r²SCAN+rVV10 gives Ni3 O2 Se4 in R3 a bulk modulus of 89 GPa.